DFT results

Re_i in amorphous Ru72B28, relaxed from the largest voids, mean over sites | r²SCAN (remark: not checked against measurements; a learned potential made the glass) | heat of solution relative to bulk Re: 0.89 eV | E_sol(TS) of the lowest-barrier hop, ref. bulk Re: 2.70 eV
HfSiO4 (space group I41/amd), Ge on Hf's site, net spin 1 μB at charge +1 and 0 μB at charge 0 | r²SCAN (remark: one charge would lose its carrier to a band; this method missed its lab check) | (0/+1) thermodynamic transition level above the valence band edge: -0.05 eV | (0/+1) thermodynamic transition level below the conduction band edge: 6.04 eV
wurtzite ZnO (space group P63mc), Pb on Zn's site, charge +1, spin 1/2, about C3v symmetry, nucleus: Zn with 4 O at 1.95 to 2.01 Å, 3.31 Å from the atom with the most spin, mean of 3 alike | r2SCAN on HSE06 geometries (remark: the isotropic part lacks core polarization) | a_iso(⁶⁷Zn): -3.41 MHz | ⁶⁷Zn anisotropic hyperfine constant b (A∥ = a + 2b): 0.44 MHz
CuAu-type InGaAs2, interstitial Au (Au_i) diffusion, an ordered alloy, path: the lowest for long-range travel within one plane, charge +1 | r²SCAN (remark: a rival form or path lies close; not checked against measurements) | ΔP_min, lowest principal value of the transition-state elastic dipole tensor less the orientational average of the ground-state one (P > 0 for expansion): -8.0 eV | second-largest eigenvalue of the migration dipole tensor P_sad − ⟨Pgs⟩, ground state averaged over its orientations, positive sign for dilation: -2.4 eV | maximum eigenvalue of the elastic dipole difference P_saddle − ⟨Pgs⟩, with ⟨ ⟩ the average over orientations (positive = expansive): 3.3 eV
AlN(0001), with OH on three in four of the top Al atoms and H2O on the rest, band of the O-H stretch of weakly hydrogen-bonded OH bonded to Al (the lower in wavenumber of 2 such; 6 modes per cell), 1.0 nm² cell | r2SCAN+rVV10 (remark: the slab has an unscreened polarization field) | average interatomic distance in the bonds that stretch: 0.967 Å | hydrogen-bonded H···O separation: 2.37 Å
amorphous Ga-Zn-O with Ga:Zn = 1:1, O atom (bonded to 3 Ga; 2.75 Å from the defect) at an O vacancy holding one H (charge -1; as H on metal; the missing O was bonded to 2 Ga and 1 Zn; nearest metals Ga at 1.7 Å, Ga at 2.0 Å, Zn at 2.2 Å, Ga at 3.6 Å and Ga at 3.6 Å) | HSE06 on r2SCAN geometries (remark: such values missed their lab check; a learned potential made the glass; metals trap two of the electrons) | ¹⁷O quadrupole coupling constant (C_Q): 5.69 MHz
hexagonal lanthanum oxide, complex formed by an O-site vacancy and N on the O site, charge 0, spin 1/2, on the O site with 6 La at a mean 2.73 Å and the O site with 4 La at a mean 2.39 Å, about Cs symmetry, nucleus: N with 4 La at 2.33 to 2.41 Å, part of the defect, 4.62 Å from the atom with the most spin | r2SCAN on HSE06 geometries | e²Qq/h (¹⁴N): 0.74 MHz | Voronoi atomic spin population ρ: 0.026 electrons
cubic Y2O3 (space group Ia-3), Ge on Y's site next to Zr on Y's site, charge +1, spin 1/2, on the Y site with 6 O at a mean 2.28 Å and the Y site with 6 O at a mean 2.28 Å, about C1 symmetry, nucleus: Zr with 6 O at 2.00 to 2.21 Å, part of the defect, 3.87 Å from the atom with the most spin | PBEsol on HSE06 geometries (remark: this charge is never the stable one; the isotropic part lacks core polarization) | ⁹¹Zr anisotropic hyperfine coupling constant b (A∥ = a + 2b): 0.34 MHz
amorphous In-Zn-O with In:Zn = 2:1, O atom (bonded to 4 In; to 4 In and 1 Zn without the defect; 3.13 Å from the defect) at interstitial H (charge -1; as H on metal; nearest metals In at 1.8 Å, Zn at 2.2 Å, Zn at 2.5 Å, In at 2.7 Å and In at 3.0 Å) | LAK on r2SCAN geometries (remark: such values missed their lab check; a learned potential made the glass; usually not the lowest form at this charge; includes a lasting rearrangement of the glass; the sign means little, as η is near 1) | ¹⁷O quadrupole coupling constant (C_Q): 1.55 MHz
product complex of the gas-phase ligand exchange Cu(acac)2 + Al(CH3)3 → Cu(acac)(CH3) + Al(acac)(CH3)2, doublet; acac: acetylacetonate | PBE0-D3(BJ)//ωB97X-D3(BJ) (remark: not checked against measurements) | ΔH(298 K) relative to separated reactants: -135.2 kJ/mol
initially bare amorphous HfO2 surface modified by 5.0 added HCl per nm², recoil ejection of HfCl3 from the surface, kick along the outward normal to the group HfCl3 as a whole with ligands that it shared with its neighbours, which has 3 Hf-O and 2 Cl-Hf bonds to the surface and whose Hf lies 2.27 Å below the highest atom, 1.19 nm² cell at 0 K, one trajectory after a recoil of 11.77 eV, the departing fragment being the kicked atoms with any ligands that hung on them, less any that have broken away | r2SCAN molecular dynamics (remark: may be off, as the trajectory didn't conserve energy well; a learned potential made the glass) | inward force on the departing fragment at 19.3 fs: 6.06 eV/Å | inward force on the departing fragment at 40.3 fs: 5.87 eV/Å | inward force on the departing fragment at 66.97 fs: 3.70 eV/Å | inward force on the departing fragment at 98.47 fs: 0.55 eV/Å | inward force on the departing fragment at 137.47 fs: 2.09 eV/Å | inward force on the departing fragment at 183.97 fs: 0.02 eV/Å
substitutional Pt on the Si site with added H near the Si4O5N2/Si(001) interface, 3.4 Å into the Si from interface 1 | TASK (remark: one site in one model; shallow levels aren't counted) | equilibrium trap charge state with EF at Ev of Si: 1 e | stable charge state with the Fermi level at the conduction band minimum of Si: -1 e
bulk diffusion of S in Cu | rev-vdW-DF2 (remark: the same calculation in r2SCAN missed its lab check) | activation energy for diffusion (including any defect formation energy): 1.44 eV
clean Si0.25Ge0.75(001)-2×1, band of the twist of SiH2 bonded to two Si (mixed with the wag of SiH2 bonded to two Si; rock of SiH3 bonded to Si; one mode per cell) at the reacting site after the step Si2H6(g) → Si2H5* + H* (at the two atoms of one dimer (bare Si and bare Si)), 2.5 nm² cell | r2SCAN+rVV10 (remark: not checked against measurements; the product may have lower forms) | IR intensity per cell with the field normal to the surface: 2.8 km/mol
hydroxylated cubic bixbyite In2O3(111) with 3.4 bridging OH groups per nm², reaction O-H* + InMe3 → O-InMe2* + CH4 (first ligand exchange), 1.78 nm² cell | r2SCAN+rVV10 (remark: this method missed its lab check on barriers; the path ends above the lowest product, and the step's own rise may be far lower) | effective energy barrier including the desorption step (largest climb from any state to any later state): 0.79 eV
Si (silicon), complex formed by the C interstitial and an In substitutional, net spin 1 μB at charge 0 and 0 μB at charge -1 | HISS + one-dimensional multiphonon theory with HSE06 coupling (remark: from an extrapolated curve; other routes probably dominate; such values missed their lab check badly, and real capture can be far faster) | σp (direct multiphonon, 300 K, q = -1): 3e-24 cm²
α-quartz silica (space group #154), complex formed by Zr on the Si site and Zr on the Si site, charge -1, spin 1/2, about C1 symmetry | DD-PBE0 on HSE06 geometries (remark: a lower, rearranged state exists) | combined contribution of all oxygen atoms to the net spin magnetisation: 0.30 electrons | combined contribution of all silicon atoms to the net spin magnetisation: 0.01 electrons | combined contribution of all zirconium atoms to the net spin magnetisation: 0.69 electrons
first intermediate in the aqueous cleavage of the Ge-Ge bond of Ge(GeH3)(OH)2-GeH3 (a cluster model of germanium) by HF2⁻, no further explicit waters, etchant at 1 mol/L, associative path; at this point: adduct | ωB97M-V/SMD//B3LYP-D4 | Ge-Ge Wiberg bond order (bond to the leaving group): 0.92 | intrinsic atomic orbital partial charge on the central germanium atom: 0.98 e | q_IAO(leaving Ge): 0.24 e | Wiberg bond order of the new Ge–F bond: 0.38
silicon vacancy close to the Si(001)/Si2N2O interface, 3.5 Å into the Si from interface 1, at a site bonded to 4 Si | HSE06 (remark: one site in one model; one charge is only metastable; a nearby site is lower; a lower state of another sort isn't counted; a broken-symmetry spin state; this method missed its lab check) | Fermi energy relative to the Si VBM at which charge states +2 and +1 are equally stable: -0.28 eV | separation of the Si conduction-band bottom from the +2/+1 charge-state transition level, E_CBM − ε: 1.41 eV | +2/+1 CTL referenced to the VBM of amorphous Si2N2O: 1.21 eV | (+2/+1) charge transition level below the CBM of amorphous Si2N2O: 3.80 eV
IrSi (space group Pnma), Li on Si's site, rich limits set by the pure elements or spontaneous vacancies, ignoring other compounds | PBEsol on r2SCAN geometries (remark: not checked against measurements) | defect formation energy of dissolved Li, Ir-rich chemical potentials, bulk Li reference: 0.53 eV | defect formation energy of dissolved Li, Si-rich chemical potentials, bulk Li reference: 1.99 eV
otherwise clean Ge(001)-(2×1) surface, reaction F* + H* → HF(g) (recombinative desorption) at the two atoms of one dimer (Ge-F and Ge-H), 2.56 nm² cell | RPBE//r2SCAN+rVV10 (remark: not checked against measurements) | ΔE to the non-interacting products (reaction energy): 1.02 eV | ΔE(ads. products), pre-desorption reaction energy: 1.01 eV | product desorption energy: 0.01 eV
CuAu-ordered GaAlAs2, Rh on the Al site, an ordered alloy | r²SCAN (remark: this charge state isn't settled) | shortest Rh–As bond length, q = 0: 2.40 Å | Δr(Rh) from the lattice site, q = 0: 0.01 Å
first transition state in the aqueous cleavage of the Ge-O bond of GeH(SiH3)2-OH (a cluster model of SiGe) by OH⁻, 3 further explicit waters, etchant at 1 mol/L, associative path; at this point: Ge-O forms and H transfer | B3LYP-D4/C-PCM | length of the Ge–O bond to the leaving group: 1.882 Å | imag. freq. (abs. value): 712 cm-1 | length of the forming Ge–O bond: 2.647 Å | ∠(forming bond, bond to LG): 174 deg
amorphous In-Zn oxide (In:Zn = 1:5), Zn atom (bonded to 3 O and 1 H; to 4 O without the defect; 1.67 Å from the defect) at interstitial H (charge -1; as H on metal; nearest metals Zn at 1.6 Å, Zn at 1.7 Å, Zn at 2.9 Å, Zn at 3.2 Å and Zn at 3.2 Å) | HSE06 on r2SCAN geometries (remark: such values missed their lab check; a learned potential made the glass; usually not the lowest form at this charge; includes a lasting rearrangement of the glass) | nuclear quadrupole coupling constant C_Q of ⁶⁷Zn: -15.4 MHz